* amorphous In-Zn oxide (In:Zn = 1:3), Zn atom (bonded to 4 O; 2.51 Å from the defect) at interstitial H (charge +1; as a hydroxyl; nearest metals Zn at 2.3 Å, Zn at 2.4 Å, Zn at 2.5 Å, Zn at 2.8 Å and In at 3.3 Å): HSE06 on r2SCAN geometries (remark: such values missed their lab check; a learned potential made the glass; includes a lasting rearrangement of the glass) C_Q (e²qQ/h) of ⁶⁷Zn 23.9 MHz
* gaseous Mo(PF3)5, name: pentakis(trifluorophosphine)molybdenum: G0W0@ωB97X-D3(BJ)//ωB97X-D3(BJ) (remark: not checked against measurements) vertical ionization energy from occupied level 7 (counted from the HOMO, degenerate levels as one) 15.8 eV, vertical ionization energy from occupied level 8 (counted from the HOMO, degenerate levels as one) 16.0 eV, vertical ionization energy from occupied level 9 (counted from the HOMO, degenerate levels as one) 16.5 eV, vertical ionization energy from occupied level 10 (counted from the HOMO, degenerate levels as one) 16.8 eV, vertical ionization energy from occupied level 11 (counted from the HOMO, degenerate levels as one) 17.4 eV, vertical ionization energy from occupied level 12 (counted from the HOMO, degenerate levels as one) 17.7 eV
* Si2Cl6 adsorbed on Si-terminated tetragonal MoSi2(112) precovered with 2.4 (CH3)3CN per nm², 1.65 nm² surface supercell: optB88-vdW//rev-vdW-DF2 (remark: the same calculation in rev-vdW-DF2 missed its lab check on clean surfaces) energy of adsorption (negative = exothermic) -0.73 eV
* C (Fd-3m, no. 227), (C(i)–Ge(C)) defect complex, charge -2, Cs symmetry, local vibrational mode: the highest of 5 found about its light atoms, mainly a stretch of C-C: r2SCAN (remark: the defect has a further local mode, which wasn't calculated) KE(defect C)/KE(mode) 0.58, E_kin(atom)/E_kin(mode) for one C at 1.33 Å from the defect C 0.35, E_kin(atom)/E_kin(mode) for one C at 1.37 Å from the defect C 0.06, angular deviation from ⟨100⟩ of the motion of the carbon atom in the defect 27 °
* clean Rh(111) surface, surface Rh atom (bonded to 9 Rh, and to Cl of the adsorbate; level with the adsorbate-free surface's top heavy atom; one of 4 alike) beside the adsorbed product of the step SiCl4 → SiCl3* + Cl*, surface coverage 1.01 nm⁻²: r2SCAN+rVV10 (remark: the product may have lower forms) minimum bond distance r_min(Rh–Rh) 2.63 Å, Rh-Rh bond length (max) 2.74 Å, rhodium–chlorine bond distance to the adsorbate 2.44 Å
* interstitial H near the interface of GeO2 on Ge(110), 2.4 Å into the Ge from interface 2, bonded to 2 Ge at charge +1, bonded to 1 Ge at charge -1: HSE06 (remark: one site in one model) M_tot (spin) for charge state -1 0.00 μB, minimum bond length at the H atom (H–Ge bond), charge state -1 1.646 Å, IAO charge of the H atom, charge state -1 -0.17 e
* β-Ga2O3 (C2/m, no. 12), Rh(Ga), charge +2, spin 1, on the Ga site with 6 O at a mean 2.00 Å, about Cs symmetry: DD-PBE0 on HSE06 geometries N↑ − N↓ summed over all Ga atoms 0.00 electrons, N↑ − N↓ summed over all O atoms 0.91 electrons, N↑ − N↓ summed over all Rh atoms 1.09 electrons
* HfZrO4 (Pc), Y on Hf's site next to interstitial H, polar orthorhombic phase, Hf and Zr in alternate (001) planes, charge -1, spin 1/2, about C1 symmetry, nucleus: Zr with 7 O at 2.03 to 2.30 Å, 3.55 Å from the atom with the most spin: HSE06 (remark: hardly checked against measurements for such a metal; this charge is never the stable one; much of the isotropic part may be the PAW potential's error; the isotropic part is numerically unsure by about 3 MHz; the orbital term is left out, and may be large; the isotropic part lacks core polarization) A(⁹¹Zr) principal value (smallest in magnitude) -10.5 MHz, intermediate-magnitude principal value of the ⁹¹Zr hyperfine tensor -11.6 MHz, A(⁹¹Zr) principal value (largest in magnitude) -13.2 MHz
* indium zinc oxide (amorphous, 2 In per 1 Zn), In atom (bonded to 5 O; to 6 O without the defect; 2.49 Å from the defect) at an O vacancy holding one H (charge -1; as H on metal; the missing O was bonded to 4 In; nearest metals In at 1.7 Å, In at 2.4 Å, In at 2.5 Å, In at 2.5 Å and Zn at 2.8 Å): r2SCAN (remark: not checked against measurements; a learned potential made the glass; it may ionize in a larger cell; metals trap two of the electrons, and in HSE06 such forms are almost never as stable as charge +1; includes a lasting rearrangement of the glass; without the cell's charged background, about 0.2 eV higher per unit of positive charge; with the core hole its sign may differ) In 1s BE shift (initial state only) vs. mean In BE of the defect-free film 0.23 eV, initial-state In 1s core-level shift (CLS) from the same atom's binding energy in the pristine structure 0.43 eV
* hydroxylated hexagonal La2O3(0001), with 10.0 OH per nm², Hf atom (in C4H13HfN2O; bonded to O and 2 N, and to 3 O of the surface) of the adsorbed product of the step O-Hf(NMe2)3* + H2O → O-Hf(NMe2)2(OH)* + HNMe2 (earlier: Hf(NMe2)4 binds at O-H and loses NMe2 as HNMe2), coverage 0.83 per nm²: HSE06 ΔSCF on r2SCAN+rVV10 geometries (remark: its lab check passed, but had no case like this; one of several forms of this termination; the surface is metastable, as it has a lower form; its calibration, in a metal, may not carry over; the product may have lower forms; a little less sure, as it converged slowly; less sure for a transition metal in a compound) binding energy Eb of the hafnium 4f7/2 level with respect to the vacuum level of the surface without adsorbates (calibrated to one measured line) 18.87 eV
* In2O3 (Ia-3) with Br on 4.17% of the O sites (1.9×10²¹ cm⁻³), periodic array of neutral dopants, at the undoped r2SCAN lattice, no spin-orbit coupling: TASK on r2SCAN geometries (remark: not checked against measurements) number of free electrons donated by each dopant atom 1
* single adatom of Cu on Al(111) with one quarter of its top-layer sites taken by Co: transition-state theory on PBEsol (remark: not checked against measurements; the adatom is partly embedded, or the surface buckles under it; the clean slab's structure differs between functionals; the added element's arrangement is assumed) hopping rate per path in the second easiest direction at 25 °C 9.4e-20 s⁻¹, hopping rate per path in the second easiest direction at 100 °C 2.1e-13 s⁻¹, hopping rate per path in the second easiest direction at 250 °C 3.8e-06 s⁻¹, hopping rate per path in the second easiest direction at 400 °C 0.039 s⁻¹
* monoclinic HfO2 (P21/c), Ca on Hf's site next to W on Hf's site, charge -2, spin 1, about C1 symmetry, nucleus: Hf with 7 O at 1.97 to 2.30 Å, 3.39 Å from the atom with the most spin: DD-PBE0 on HSE06 geometries Voronoi spin population of the atom 0.015 electrons
* Mo3Si (Pm-3n), free-standing 1.16 nm thick (100) film, 9 atomic layers, both faces Mo/Si-terminated, 300 K, current along the less conductive in-plane <100> axis: r2SCAN (remark: not checked against measurements) ballistic conductance per unit width at E − EF = -0.2 eV 10.2 G₀/nm, ballistic conductance per unit width at E − EF = -0.1 eV 10.9 G₀/nm, ballistic conductance per unit width at E − EF = +0.1 eV 10.9 G₀/nm, ballistic conductance per unit width at E − EF = +0.2 eV 11.2 G₀/nm
* amorphous In-Ga-Zn-O (In:Ga:Zn = 2:1:1), O atom (neighbours Ga at 1.85 Å (which has 4 O), Ga at 1.95 Å (4 O), In at 2.19 Å (6 O), Zn at 2.29 Å (4 O)), defect-free quenched configuration #8, spectral broadening 1 eV, measured ZnO peak used as the energy calibration standard: r2SCAN with a full core hole (remark: not checked against measurements; a learned potential made the glass) oxygen K-edge photoabsorption cross section at peak 1 of 2 1.39 Mb, X-ray absorption cross-section σ at the 2nd of 2 O K-edge peaks 0.80 Mb
* protolytic elimination of HCl from RuCl2(CO)3 + N2H4 to form Ru(NH2NH)Cl(CO)3 in the gas phase: ωB97X-D3(BJ) Ru–Cl interatomic distance for the bond that reacts in the first reactant 2.31 Å, Mayer bond order in reactant 1 of the Ru–Cl bond involved in the reaction 0.95, atomic charge of Ru in the first reactant from Hirshfeld population analysis 0.39 e, bond distance d(H–N) (reactant 2, reacting bond) 1.02 Å, Mayer bond order of the reacting H-N bond in the second reactant 0.99
* reaction of CH3C(O)OOH with Si(OH)(GeH3)2(SiH3) in water to give CH3COOH and Si(OH)(GeH3)(SiH3)(OGeH3), in pure water, 1 M undissociated molecules, continuum solvation only: LC-ωPBE-D3(BJ)/SMD//B3LYP-D4 (remark: checked against only a few measurements) ΔrG(25 °C) -442.5 kJ/mol
* bare Pt(111), C atom (bonded to H and 2 C, and to Pt of the surface) of intact adsorbed hexafluoroacetylacetone (enol), coverage 0.94 per nm²: RPBE ΔSCF on r2SCAN+rVV10 geometries (remark: not checked against measurements) core-level C 1s binding-energy shift (relative to C bonded to H and 2 C in gaseous Hhfac, after adding the adsorbate-free surface's work function) -1.75 eV
* reaction 2 Ni(CH2CHCH2)2(g) + 13/2 [AlH(CH3)2]2(g) → Ni2Al3(s) + 4 Al(CH2CHCH2)(CH3)2(g) + 6 Al(CH3)3(g) + 13/2 H2(g): RPBE//rev-vdW-DF2 (remark: this method missed its lab check, putting depositions too far uphill) reaction energy from total electronic energies -0.50 eV, reaction free energy ΔG(T = 200 °C, pi = 1 bar for each gas) -6.30 eV, reaction free energy ΔG(T = 300 °C, pi = 1 bar for each gas) -7.41 eV, reaction free energy ΔG(T = 400 °C, pi = 1 bar for each gas) -8.54 eV
* α-cristobalite SiO2(101) with 4.9 NH2 per nm², etch step (*O)3Si(OH) + H2O(g) → (*O)2Si(OH)2 + *OH (H2O breaking the Si-O back bond), 1.63 nm² cell: transition-state theory on r2SCAN+rVV10 (remark: this method missed its lab check on barriers; a higher saddle may lie on the way; the surface is metastable, as it has a lower form) log10 reaction rate (s⁻¹ per free site, from gas, 1 Torr, 25 °C) -16.9, log10 reaction rate (s⁻¹ per free site, from gas, 1 Torr, 250 °C) -8.9, log10 reaction rate (s⁻¹ per free site, from gas, 1 Torr, 600 °C) -4.5, log10 of the elementary-step rate constant in s⁻¹ from the adsorbed state at T = 25 °C -14.6, log10 of the elementary-step rate constant in s⁻¹ from the adsorbed state at T = 250 °C -2.9, log10 of the elementary-step rate constant in s⁻¹ from the adsorbed state at T = 600 °C 3.4
* amorphous Al2O3 on amorphous InGaZnO4, O atom (bonded to 1 H at 0.99 Å, 1 Ga at 1.91 Å and 1 Zn at 1.98 Å; bonded to the added H; 1.5 Å into the amorphous InGaZnO4 from the interface) at Fe on Ga's site with added H (charge +1; spin moment 5 μB; 1.6 Å into the amorphous InGaZnO4 from the interface) in a stack: PBEsol ΔSCF on HSE06 geometries (remark: atoms' shifts narrowly missed their lab check; one small model of the interface; the mean of any spin-split line) oxygen 1s binding energy minus its average over the interior of the amorphous InGaZnO4 lacking the defect 1.66 eV
* amorphous In-Ga-Zn-O (In:Ga:Zn = 5:1:3), O atom (bonded to 1 In, 1 Ga and 2 Zn; 2.79 Å from the defect) at interstitial H (charge -1; as a hydroxyl; nearest metals Zn at 2.3 Å, In at 2.6 Å, Ga at 2.8 Å, In at 2.9 Å and Zn at 3.0 Å): HSE06 on r2SCAN geometries (remark: such values missed their lab check; a learned potential made the glass; it may ionize in a larger cell; metals trap two of the electrons, and in HSE06 such forms are almost never as stable as charge +1) ¹⁷O C_Q -2.61 MHz
* hydroxylated α-Al2O3(0001) surface with 5.1 terminal and 5.1 bridging OH groups per nm², B atom (in BCl2; bonded to 2 Cl, and to 2 O of the surface) of reacted BCl3 (split into BCl2 (on O) and Cl (on Al)), surface coverage 0.73 nm⁻²: r2SCAN ΔSCF on r2SCAN+rVV10 geometries (remark: its lab check passed, but had no case like this; other products may be lower) binding energy Eb of the boron 1s level with respect to the vacuum level of the surface without adsorbates (calibrated to one measured line) 198.84 eV
* amorphous In-Ga-Zn-O (In:Ga:Zn = 10:1:1), In atom (bonded to 5 O; to 6 O without the defect; 2.52 Å from the defect) at an O vacancy (charge +2; the missing O was bonded to 4 In; nearest metals In at 2.1 Å, In at 2.2 Å, In at 2.5 Å, In at 2.6 Å and Zn at 3.4 Å): r2SCAN (remark: not checked against measurements; a learned potential made the glass; without the cell's charged background, about 0.2 eV higher per unit of positive charge; with the core hole its sign may differ) In 1s BE shift (initial state only) vs. mean In BE of the defect-free film -0.30 eV, initial-state In 1s core-level shift (CLS) from the same atom's binding energy in the pristine structure 0.03 eV